According to r²SCAN, AgCd(SO4)2 (space group C2/m) has a m_h* along b of 1.4 m₀, a valence-band hole effective mass at an angle of 2° to a of 2.0 m₀ and a m* of holes at 2° from the normal to (001) of 2.1 m₀.

At the r²SCAN level, monoclinic Sr2ZnMoO6 (space group C2/m) shows a m_h* along b of 0.80 m₀, a hole effective mass at 3 degrees from the crystallographic c direction of 0.96 m₀ and a hole effective mass at 3° from the a* axis of 1.4 m₀.

According to r2SCAN+U, rhombohedral Na2CaMnF6 (space group R3) has a valence-band hole effective mass within the ab plane of 29 m₀ and a hole effective mass along the c axis of 25 m₀.

At the r2SCAN+rVV10 level, tetragonal TlHgI (space group P4/nmm) shows a valence-band hole effective mass within the ab plane of 0.22 m₀.

At the r2SCAN+rVV10 level, tetragonal RbK2OI (space group P4/mmm) shows a valence-band hole effective mass within the ab plane of 8.3 m₀ and a hole effective mass along the c axis of 0.52 m₀.

According to r2SCAN+rVV10, C32H26O6 (space group P-1) has a valence-band hole effective mass at an angle of 8° to a of 2.1 m₀, a hole effective mass at 22° from the normal to the ac plane of 12 m₀ and a hole effective mass at 11° from [011] of 25 m₀.

At the r²SCAN level, monoclinic Sr2WO5 (space group C2/c) shows a m_h* along b of 1.3 m₀, a m_h* normal to the bc plane of 1.6 m₀ and a hole effective mass along the c axis of 10 m₀.

At the r²SCAN level, double perovskite NaGdMgWO6 shows a m_h* along b of 5.1 m₀, a hole effective mass at 3° from the a* axis of 5.6 m₀ and a hole effective mass at 3 degrees from the crystallographic c direction of 32 m₀.

According to r²SCAN, monoclinic K3Ho(PO4)2 (space group P2_1/m) has a valence-band hole effective mass at an angle of 4° to a of 7.5 m₀, a m_h* along b of 9.9 m₀ and a m* of holes at 4° from the normal to (001) of 15 m₀.

At the r2SCAN+rVV10 level, monoclinic Tl2Sc2SnSe6 (space group C2/m) shows a m* of holes at 6° from the normal to (001) of 0.23 m₀, a valence-band hole effective mass at an angle of 6° to a of 0.73 m₀ and a m_h* along b of 2.4 m₀.

At the r2SCAN+rVV10 level, orthorhombic BaCe2ZnP4 (space group Cmcm) shows a hole effective mass along the c axis of 0.98 m₀, a hole effective mass along a of 2.3 m₀ and a m_h* along b of 4.2 m₀.

At the r2SCAN+rVV10 level, monoclinic CdIn2NpCl8 (space group P2/m) shows a m* of holes at 2° from the normal to (001) of 1.0 m₀, a m_h* along b of 3.5 m₀ and a valence-band hole effective mass at an angle of 2° to a of 8.7 m₀.

At the r²SCAN level, hexagonal CeAuSn (space group P6_3mc) shows a valence-band hole effective mass within the ab plane of 0.19 m₀ and a hole effective mass along the c axis of 0.92 m₀.

According to r²SCAN, AuIrS4 (space group P2/m) has a m_h* along b of 0.57 m₀, a hole effective mass at 5° from [10−1] of 0.65 m₀ and a hole effective mass at 20° from [101] of 1.8 m₀.

At the r2SCAN+rVV10 level, K2Ag2ZrS4 (space group C222) shows a hole effective mass along a of 0.62 m₀, a hole effective mass along the c axis of 0.68 m₀ and a m_h* along b of 8.9 m₀.

At the r2SCAN+rVV10 level, tetragonal RbAg2PSe4 (space group I-42m) shows a valence-band hole effective mass within the ab plane of 0.46 m₀ and a hole effective mass along the c axis of 0.60 m₀.